First-principles data

AlInN2Sn4 (P-6m2) was studied in PBEsol, where its heat of formation equals 0.25 eV atom⁻¹.
Within PET-OMat-S (machine-learned potential), ordered CdSe0.25Te0.75 (Cm) (Cm order with 46% unlike pairs) is found to have a heat of formation of -0.49 eV atom⁻¹.
Within LDA, ReSSe (P-3m1) is found to have a heat of formation of -0.33 eV atom⁻¹.
Within MACE-MPA-0 (machine-learned potential), LuO6Sc2Y (P4/mmm) is found to have a heat of formation of -3.14 eV atom⁻¹.
C2NbSi (P3m1) was studied in PBEsol, where its heat of formation equals 0.05 eV atom⁻¹.
ordered NbS0.5Se1.5 (P3m1) was studied in optB88-vdW, where its heat of formation equals -0.97 eV atom⁻¹.
HfSe2Te2Zr (Pm) was studied in LDA (remark: doubtful: it includes the strain energy of another functional's geometry), where its heat of formation equals -1.10 eV atom⁻¹.
Within r2SCAN, IrSi2Ti (Pmn2_1) (remark: doubtful: it includes the strain energy of another functional's geometry) is found to have a heat of formation of -0.61 eV atom⁻¹.
Within LDA, CaCu5-type LaCu5 (P6/mmm) (remark: doubtful: it includes the strain energy of another functional's geometry) is found to have a heat of formation of -0.11 eV atom⁻¹. In experiments on it, the formation enthalpy is -75.7 kJ/mol (298 K).
Hg2PF (R3m) was studied in SevenNet-l3i5 (machine-learned potential), where its heat of formation equals -0.43 eV atom⁻¹.
Within PBE, SnGeSi2Se8 (P3) is found to have a heat of formation of -0.10 eV atom⁻¹.
Within SevenNet-0 (machine-learned potential), CuLaTe2 (R-3m) is found to have a heat of formation of -0.85 eV atom⁻¹.
CdZn4O5 (Cm) was studied in PBE (remark: doubtful: it includes the strain energy of another functional's geometry), where its heat of formation equals -1.39 eV atom⁻¹.
Within PBE, Au7GeSi (P3m1) is found to have a heat of formation of 0.09 eV atom⁻¹.
Within LDA, La5Pb3C (P63/mcm) (remark: doubtful: it includes the strain energy of another functional's geometry) is found to have a heat of formation of -0.53 eV atom⁻¹.
AgCuO6Ta2 (R32) was studied in PBE, where its heat of formation equals -2.04 eV atom⁻¹.
Cd3O4Sn (P3m1) was studied in LAK (remark: doubtful: it includes the strain energy of another functional's geometry), where its heat of formation equals -1.28 eV atom⁻¹.
BiGe2Sb3Te8 (Cm) was studied in MACE-MPA-0 (machine-learned potential), where its heat of formation equals -0.03 eV atom⁻¹.
TiTaAl2 (I4/mmm) was studied in PET-OMat-S (machine-learned potential), where its heat of formation equals -0.33 eV atom⁻¹.
CLi2Se3 (C2/m) was studied in r2SCAN (remark: doubtful: it includes the strain energy of another functional's geometry), where its heat of formation equals -0.26 eV atom⁻¹.
Within PBE, WP (P-6m2) is found to have a heat of formation of -0.41 eV atom⁻¹.
Within LDA, BInN2 (P-3m1) (remark: doubtful: it includes the strain energy of another functional's geometry) is found to have a heat of formation of -0.13 eV atom⁻¹.
CuZr (R-3m) was studied in PBEsol, where its heat of formation equals 0.19 eV atom⁻¹.
Within WC, a sheet of InSbSeTe2 is found to have a heat of formation of -0.21 eV atom⁻¹.
Within PBEsol, MoNb (R-3m) is found to have a heat of formation of 0.27 eV atom⁻¹.
MoReS4 (P-6m2) was studied in LDA (remark: doubtful: it includes the strain energy of another functional's geometry), where its heat of formation equals -0.76 eV atom⁻¹.
Ti3Zn (Pm-3m) was studied in PBEsol, where its heat of formation equals -0.13 eV atom⁻¹.
BiSbS3 (C2/m) was studied in LDA (remark: doubtful: it includes the strain energy of another functional's geometry), where its heat of formation equals -0.42 eV atom⁻¹.
TbRh4Co (Cmcm) was studied in PBE, where its heat of formation equals -0.19 eV atom⁻¹.
Ag2HfMoO6 (R-3) was studied in PBEsol, where its heat of formation equals -1.86 eV atom⁻¹.
NaO6TiV2 (Cm) was studied in PBEsol, where its heat of formation equals -2.52 eV atom⁻¹.
AsNb (I4_1md) was studied in PW91 (remark: doubtful: it includes the strain energy of another functional's geometry), where its heat of formation equals -0.69 eV atom⁻¹.